First-principles data

DFT (r2SCAN) gives Sc_Ba (site 2 of 2) in Ba3W2O9 (R-3m, no. 166) (1 in every 6 substituted) (remark: doubtful) a net spin moment of the cell of 0.500 μB and a largest spin moment on one atom of 0.146 μB.
hybrid DFT (HSE06) predicts that Li2NiO6I (R3, no. 146) has a density of states within about 0.4 eV of the Fermi level of 0.198 states/eV per atom, a spin polarisation near the Fermi level of 99.72 % and a largest spin moment on one atom of 1.248 μB.
hybrid DFT (HSE06) predicts that Mn2ZnGa9 (P1, no. 1) (intermediate pair configuration) has a density of states within about 0.4 eV of the Fermi level of 0.346 states/eV per atom, a spin polarisation near the Fermi level of -32.75 %, a net spin moment of the cell of 12.52 μB and a largest spin moment on one atom of 3.356 μB.
DFT (r2SCAN) gives Ir2Sn (Pnma) a computed band gap of 0.00 eV.
hybrid DFT (HSE06) predicts that Sn_In in Cu4In (C2/c, no. 15) (1 in every 6 substituted) has a density of states within about 0.4 eV of the Fermi level of 0.232 states/eV per atom.
DFT (PBEsol) predicts that Ta6W5Ru (Immm) has a bulk modulus of 267 GPa.
DFT-LDA gives v_Te^× (site 7 of 8) in V2WMoTe8 (P3m1, no. 156) (48 atoms per supercell) (remark: doubtful: the moment doesn't fit the electron count, so bands are partly filled on this k-mesh) a net spin moment of the cell of 3.018 μB and a largest spin moment on one atom of 0.600 μB.
MS1 predicts that a (001) thin film of LaIrGe (film thickness ~10 Å, plane indexed on the ordered lattice, Y replacing the outermost La atoms) has a work function of 3.84 eV.